optB88-vdW predicts that Ta$_4$As$_5$P$_3$ in P1 (remark: doubtful: it includes the strain energy of another functional's geometry) has an energy of mixing ΔE$_{mix}$ (reference states: TaP$_2$ and TaAs$_2$, both in space group C2/m) of 14.31 meV/atom.
HSE06 gives Ta$_2$As$_3$P in P1 an energy of mixing ΔE$_{mix}$ (reference states: TaP$_2$ and TaAs$_2$, both in space group C2/m) of 8.884 meV/atom.